Calculated properties

bare α-Al2O3 (0001) substrate, F atom (bonded to Al of the surface) of reacted HF (split into F (on Al) and H (on O)), surface coverage 0.73 nm⁻² by r²SCAN+rVV10 (remark: other products may be lower) → interatomic distance of the F-Al bond (adsorbate to substrate) 1.66 Å, vertical distance above the highest heavy atom of the adsorbate-free surface 2.2 Å
bare (111)-oriented copper surface, F atom (bonded to Al, and to Cu of the surface; one of 2 alike) of intact adsorbed AlF3, surface coverage 1.14 nm⁻² by r²SCAN+rVV10 → F-Al bond distance 1.69 Å, interatomic distance of the F-Cu bond (adsorbate to substrate) 2.28 Å, vertical distance above the highest heavy atom of the adsorbate-free surface 2.3 Å
bare, unpassivated (110) NiAl, F atom (bonded to Al of the surface; one of 2 alike) of reacted ClF3 (split into Cl (on Al and Ni) and 3 × F (on Al)), surface coverage 1.08 nm⁻² by r²SCAN+rVV10 (remark: other products may be lower) → interatomic distance of the F-Al bond (adsorbate to substrate) 1.68 Å, vertical distance above the highest heavy atom of the adsorbate-free surface 1.9 Å
bare (111)-oriented aluminum surface, F atom (bonded to Al of the surface) of adsorbed atomic F, surface coverage 0.91 nm⁻² by r²SCAN+rVV10 → interatomic distance of the F-Al bond (adsorbate to substrate) 1.68 Å, vertical distance above the highest heavy atom of the adsorbate-free surface 2.1 Å
(3NH2 + NH3)/AlN(0001) with one adsorbate on each top-layer Al, F atom (bonded to Al of the surface; accepting an H bond from N) of reacted XeF2 (split into Xe (with no bond to the surface), F (with no bond to the surface) and F (on Al)), surface coverage 1.00 nm⁻² by r²SCAN+rVV10 (remark: the slab has an unscreened polarization field; other products may be lower) → interatomic distance of the F-Al bond (adsorbate to substrate) 1.71 Å, H···A hydrogen-bond length (accepted from N) 2.01 Å, vertical distance above the highest heavy atom of the adsorbate-free surface -0.2 Å